When WO2(TeO3) (Cc) is calculated with DFT (r2SCAN), the per-atom electron population of the occupied W(5d) states is 3.1, the barycentre of the filled part of the W 5d band referenced to the valence band edge Ev is -4.48 eV, the per-atom electron population of the occupied Te(5s) states is 1.4, the barycentre of the filled part of the Te 5s band referenced to the valence band edge Ev is -7.73 eV, the per-atom electron population of the occupied Te(5p) states is 1.7 and the barycentre of the filled part of the Te 5p band referenced to the valence band edge Ev is -4.52 eV.

When C₁₆H₁₂CoN₂O₆ (P2₁/c) is calculated with r2SCAN+rVV10, the per-atom electron population of the occupied N(2p) states is 3.5, the barycentre of the filled part of the N 2p band referenced to the valence band edge Ev is -3.85 eV, the per-atom electron population of the occupied H(1s) states is 0.6, the barycentre of the filled part of the H 1s band referenced to the valence band edge Ev is -7.00 eV, the per-atom electron population of the occupied Co(3d) states is 7.2 and the barycentre of the filled part of the Co 3d band referenced to the valence band edge Ev is -1.88 eV.

When BiMnO4 (P2/c) is calculated with r2SCAN+U, the per-atom electron population of the occupied O(2p) states is 4.9 and the barycentre of the filled part of the O 2p band referenced to the valence band edge Ev is -2.93 eV.

We ran DFT (r2SCAN) on ZrAu₆In (C2/m) and found that its per-atom electron population of the occupied Zr(4d) states is 3.1, its occupied Zr 4d band centre relative to EF is -3.20 eV, its per-atom electron population of the occupied Au(5d) states is 9.7, its occupied Au 5d band centre relative to EF is -4.97 eV, its per-atom electron population of the occupied In(5s) states is 1.4 and its occupied In 5s band centre relative to EF is -6.19 eV.